Crystal  Space group  Case  Theory  Remark  Formation enthalpy [eV/atom]
GaZr  #63  -  r2SCAN+SOC  doubtful: it includes the strain energy of another functional's geometry  -0.73
Ga3Ru7  #12  -  PBEsol  -  0.00
Ga5PtZr3  #189  -  PBEsol  -  -0.71
SnSiC3  #160  -  rMS-RPBEl  doubtful: it includes the strain energy of another functional's geometry  0.93
AlW2NbC2  #194  -  TM  -  -0.25
RbNa2Au3BiSb  R3m  -  r2SCAN  -  -0.45
Sn2AgNi3Sb  #8  -  r2SCAN  -  -0.07
Sc2Cu2Se2TeS  #1  -  PET-OMAD-S (machine-learned potential)  -  -1.02
GaYB2O6  #148  -  PBEsol  -  -2.70
HgSnSe2  #8  -  r2SCAN  -  -0.20
Pt5Ni3Si4  #5  -  LDA  doubtful: it includes the strain energy of another functional's geometry  -0.63
BaSrRu2O6  P3m1  -  SevenNet-0 (machine-learned potential)  -  -1.78
SnHgN2  #122  -  MACE-MPA-0 (machine-learned potential)  -  0.56
GaSnMo6  #123  -  PBEsol  -  0.16
MnAg2SO6  #146  -  PBEsol  -  -0.93
Zn4PbTe5  #139  -  HSE06  doubtful: it includes the strain energy of another functional's geometry  -0.24
Ir2W3Ta  #65  -  optPBE-vdW  -  -0.20
cubic SnTiO3  Pm-3m  started as Pmmm  AM05  -  -2.28
Li3Nb4  #191  -  LDA  -  0.41
NbMo3Se8  #187  -  LDA  doubtful: it includes the strain energy of another functional's geometry  -0.75
ordered InAs0.5P0.5  #44  -  LDA  doubtful: it includes the strain energy of another functional's geometry  -0.05
Cu7Au  P-6m2  -  OFR2  doubtful: it includes the strain energy of another functional's geometry  0.01
NbMoSeTe3  P-6m2  -  LDA  doubtful: it includes the strain energy of another functional's geometry  -0.47
Ti4HfN  #15  -  PET-MAD-S 1.6 (machine-learned potential)  -  -0.71